## AgMgGe22O47 (No. 6)
DFT (r2SCAN) results
magnetic moment: 0.00 μB per atom

## ordered Mg0.8Cd0.2S (No. 82), (130) facet
r²SCAN+rVV10 results
E_surf: 0.87 J m-2

## CaMnTeO6 (No. 149), (10-13) facet
r²SCAN+U results
remark: may be polar
E_surf: 1.24 J m-2

## LaY2N3 (No. 169)
DFT (r2SCAN) results
bulk modulus: 119 GPa

## HfW2O2Se4 (No. 164)
hybrid DFT (HSE06) results
theoretical smallest valence-to-conduction band separation at the same k-point: 2.12 eV
bandgap calculated with spin–orbit coupling (SOC): 1.64 eV

## pyrochlore lutetium pyrogermanate
hybrid DFT (HSE06) results
remark: without LO-TO splitting
highest-frequency Γ mode without LO–TO splitting: 790 cm⁻¹

## ordered Li4Mg1.5Zn1.5S5 (No. 25)
hybrid DFT (HSE06) results
theoretical smallest valence-to-conduction band separation at the same k-point: 3.96 eV

## MgMo2O7 (Pa-3), (100) surface
DFT (r2SCAN) results
valence band maximum below the vacuum level: 8.70 eV

## BeGaPSe (No. 31)
hybrid DFT (HSE06) results
heat of formation: -0.70 eV atom⁻¹

## LiMg4Zn2AlO8 (No. 139)
r²SCAN+rVV10 results
magnetic moment: 0.00 μB per atom

## Hg10Zn6BeTcO18 (No. 1)
HSEsol results
heat of formation: -0.80 eV atom⁻¹

## PtAuHg2 (I4/mmm)
DFT (r2SCAN) results
shear modulus: 11 GPa
elastic modulus (E): 31 GPa

## Sr3Al2P4 (No. 15), (101) facet
DFT (r2SCAN) results
valence band maximum below the vacuum level: 3.87 eV

## Ba8ZnB6N12 (No. 227), (100) facet
DFT (r2SCAN) results
remark: perhaps lowered by a distortion
E_surf: 0.88 J m-2

## Sc4Pt3Sn (No. 123)
DFT (r2SCAN) results
bulk modulus: 126 GPa

## Cu2SbTe2 (No. 166), (0001) facet
DFT (r2SCAN) results
E_surf: 0.21 J m-2

## InSn4Te2 (No. 160)
DFT (r2SCAN) results
theoretical smallest valence-to-conduction band separation at the same k-point: 0.20 eV
bandgap calculated with spin–orbit coupling (SOC): 0.00 eV

## NaY3Sc4Si3Te (No. 129)
DFT (r2SCAN) results
⟨γ⟩_Wulff: 0.44 J m-2
percentage of total facet area from the dominant form in the equilibrium morphology: 72 %
degree of flatness of the equilibrium particle shape: 4.93
Wulff shape elongation: 1
Wulff shape sphericity Ψ: 0.62
E_f of a 5 nm nanoparticle: -0.652 eV atom⁻¹

## Be4ZrN4 (Cmcm)
a search for surface states (r²SCAN) results
theoretical intrusion of empty surface bands into the bulk gap: 0.00 eV
theoretical extension of filled surface states into the gap from the valence band edge: 0.04 eV
theoretical total extent of surface states into the band gap: 0.04 eV

## Cs2CuV2O8 (No. 4), element: O, face: (0 0 1)
r²SCAN+U results
surface V_O formation energy: -1.04 eV

## FePd2 (No. 164)
DFT (r2SCAN) results
theoretical density: 10.47 g/cm^3
energy relative to competing phases: 52 meV/atom
cohesive energy (E_coh): 4.40 eV atom⁻¹
DOS at E_F: 0.64 per eV per atom

## HfTa3Si2 (No. 65)
DFT (r2SCAN) results
theoretical density: 13.03 g/cm^3
energy relative to competing phases: 27 meV/atom
cohesive energy (E_coh): 7.25 eV atom⁻¹
DOS at E_F: 0.53 per eV per atom

## Y6ScZr3Pt6 (No. 149)
DFT (r2SCAN) results
theoretical E_gap: 0.00 eV

## Co3Ni2Pt (No. 5)
DFT (r2SCAN) results
heat of formation: -0.03 eV atom⁻¹

## CsSc3Ru2Sn (No. 139)
DFT (r2SCAN) results
atomic volume: 29.8 Å³ per atom

## sodium molybdate (No. 2), (011) facet
DFT (r2SCAN) results
E_surf: 0.35 J m-2

## LiZnGaS3 (No. 8), substitutional phosphorus impurity at the sulfur site
the study of a defect (r²SCAN+rVV10, along one configuration coordinate) results
acceptor emission bandwidth at RT: 0.39 eV
HR factor of the defect: 15.3

## Sn9As6OS2 (P1)
DFT (r2SCAN) results
atomic volume: 25.9 Å³ per atom

## NiAuSn8 (No. 21)
DFT (r2SCAN) results
heat of formation: 0.01 eV atom⁻¹

## TaPd2 (Immm), neutral Pd vacancy
r²SCAN with the RPA's correction results
RPA-corrected E_f(V_Pd): 2.80 eV

## IrOs2O6 (No. 60)
DFT (r2SCAN) results
largest site-resolved magnetic moment: 0.67 Bohr magnetons
volume magnetization μ_0M: 0.00 T
abs(P(E_F)): 0.00 %
FM stabilisation energy against the most favourable competing order: -31 meV per magnetic atom

## perovskite lanthanum tungsten nitride, (11-20) facet
DFT (r2SCAN) results
valence band maximum below the vacuum level: 5.41 eV